Computed values

compound, space group, system, method, remark, result
MgZn3Se4, P-43m, "Au_Zn, an ordered alloy", r2SCAN with HSE06 band edges, a further charge may be stable; this method missed its lab check, upper limit of the stable charge-state range 0.00 e; lowest thermodynamically stable charge state -1 e
"In-Ga-Zn oxide (amorphous, 1:1:2 metal atomic ratio)", -, hydroxyl's O at interstitial H (charge -1; with two electrons trapped on metals), HSE06 on r2SCAN geometries, such values missed their lab check; a learned potential made the glass; most sites may ionize in a larger cell; some sites aren't minima in HSE06; most sites include a lasting rearrangement of the glass; most sites are probably less stable than at charge +1, "unsigned ¹⁷O QCC (C_Q), avg. of the 12 O(1 In, 2 Zn) sites 5.42 MHz; size of the quadrupole coupling C_Q of ¹⁷O, mean over the 4 sites where it's bonded to 3 Zn 4.85 MHz"
amorphous Ga-Zn-O with Ga:Zn = 1:2, -, "O atom (bonded to 2 Ga and 2 Zn at 1.86 to 2.37 Å), defect-free, quenched sample 3", LAK on r2SCAN geometries, such values missed their lab check; a learned potential made the glass, nuclear quadrupole coupling constant C_Q of ¹⁷O 3.54 MHz
B1-phase GaN with Zn occupying 4.17% and Sn occupying 4.17% of cation sites, -, "stress-free, one quasi-random Ga44Zn2Sn2N48 cell", r²SCAN, not checked against measurements, lattice parameter a 4.242 Å
monoclinic HfO2, P2_1/c, "(S_O + V_O) complex, on the O site with 3 Hf neighbours at a mean 2.08 Å and the O site with 3 Hf neighbours at a mean 2.08 Å, net spin 0 μB at charge 0 and 1 μB at charge -1, in a metastable form at charge 0", HSE, one charge is never the lowest (negative U); from an extrapolated curve; such values missed their lab check, "structural relaxation energy of the q = -1 state from the atomic positions of the q = 0 state 0.77 eV; Huang–Rhys factor for lattice relaxation after the charge-state change 0 → -1, evaluated in charge state -1 24"
reaction Ru(EtCp)2* + O* → Ru(cyclo[C(CH2CH3)CCHCHCH])(EtCp)* + OH* on Ru(10-15) precovered with 5.9 O per nm², -, 1.69 nm² cell, rev-vdW-DF2, "this method missed its lab check on clean surfaces' barriers; the layer rearranges into a higher form than its reference, and a lower one may exist; an adsorbate's ring lies on the surface, and has nearly left its metal; an adsorbed state may be short-lived; the search may have missed a lower arrangement of the layer", activation energy relative to the separately adsorbed reactants 1.48 eV
Fe_i in the interfacial region of Si4O5N2 on Si(001), -, "0.2 Å into the Si from interface 2, bonded to 1 N + 4 Si at charge +2, bonded to 1 N + 5 Si at charge -1", r²SCAN, one site in one model; shallow levels aren't counted, preferred charge state for a Fermi level at the Si valence-band edge 1 e; q at EF = E_CBM of Si 0.00 e
gaseous CoH(cod), -, "name: (1,5-cyclooctadiene)hydridocobalt", G0W0@ωB97X-D3(BJ)//ωB97X-D3(BJ), not checked against measurements; a ground state's spin is unsure, "binding energy of occupied level 1 counted down from the HOMO, degenerate levels counted once 6.9 eV; binding energy of occupied level 2 counted down from the HOMO, degenerate levels counted once 7.1 eV; binding energy of occupied level 3 counted down from the HOMO, degenerate levels counted once 7.1 eV; binding energy of occupied level 4 counted down from the HOMO, degenerate levels counted once 7.4 eV; binding energy of occupied level 5 counted down from the HOMO, degenerate levels counted once 8.3 eV; binding energy of occupied level 6 counted down from the HOMO, degenerate levels counted once 8.4 eV"
alpha-quartz SiO2, P3_221, "(Hf_Si + S_O) complex, charge 0, atom: Hf with 3 O at 1.92 Å and 1 S at 2.37 Å, part of the defect", r²SCAN, -, ground-state Bader charge of Hf 2.47 e
"clean GaN(0001) 2x2, Ga adatom model", -, "reaction NH2N(CH3)2(g) → NH2* + N(CH3)2* (dissociative adsorption; NH2 goes to the Ga rest atom and N(CH3)2 to the Ga adatom) at an adatom and the nearest rest atom (bare Ga and bare Ga), 1.05 nm² cell", r2SCAN+rVV10, -, r(N-Ga) of the shorter of the two newly formed bonds in the final state 1.85 Å; newly formed N-Ga bond length in the product (longer of two) 1.95 Å
amorphous Ga-Zn-O with Ga:Zn = 5:1, -, "O atom (bonded to 3 Ga; 3.53 Å from the defect) at interstitial H (charge -1; as a hydroxyl; nearest metals Ga at 2.4 Å, Ga at 2.6 Å, Zn at 2.7 Å, Ga at 3.0 Å and Ga at 3.2 Å)", HSE06 on r2SCAN geometries, such values missed their lab check; a learned potential made the glass; metals trap two of the electrons; includes a lasting rearrangement of the glass, nuclear quadrupole coupling constant C_Q of ¹⁷O 7.20 MHz
the reaction MoOCl4* → MoOCl3* + Cl* on Si-terminated Mo3Si(110) precovered with 8.9 Si per nm², -, 1.35 nm² cell, harmonic transition-state theory on RPBE//rev-vdW-DF2, "no saddle, as the path falls straight to the products; may be too fast, as any rise to the separated fragments isn't counted", common logarithm of the reaction probability per molecule striking the surface from the gas at 300 °C 0.0
H3PO4-mediated Si–O bond scission in the SiO2 model cluster Si(OH)2F-OSi(OH)3 in water, -, "no further explicit waters, etchant at 1 mol/L, associative path", PBE0-D3(BJ)/SMD//B3LYP-D4, this method missed its lab check; the change with temperature is unreliable, log10 of the Eyring rate constant per bond (s⁻¹) at 80 °C and 1 M etchant 2.9; log10 of the Eyring rate constant per bond (s⁻¹) at 160 °C and 1 M etchant 2.8
"N adsorbed on clean Ir(100), coverage 3.4 nm⁻²", -, 1.18 nm² cell, rev-vdW-DF2//r2SCAN+rVV10, "a rebuilt layer, which a real surface needn't reach; r2SCAN+rVV10 missed its lab check on level shifts", WF 5.70 eV; shift in work function (ΔΦ) caused by the surface modification -0.11 eV
wurtzite ZnO, P63mc, "interstitial Mg, charge +2, no free-carrier scattering, 1e20 defects/cm³, averaged over directions", r2SCAN + T-matrix and Boltzmann transport, "this method missed its lab check on dopants that give free carriers; the defect's scattering is probably a little low; rough, as an atom is too loosely held to be harmonic", drop in κ_lat at T = 300 K 45 %; Δ(1/κ) at 300 K 17 m K/kW
"BP:Te (F-43m, [Te] = 1.3×10²¹ cm⁻³, 3.12% of the P sublattice)", -, "periodic array of neutral dopants, at the undoped r2SCAN lattice, no spin-orbit coupling", TASK on r2SCAN geometries, the same calculation in HSE06 missed its lab check, "Drude effective mass of the dopant-free host with as many conduction electrons, modelled with rigid bands 0.387 m_0; unscreened free-carrier plasma energy from rigid filling of the undoped host's conduction bands to the same electron concentration 2.19 eV"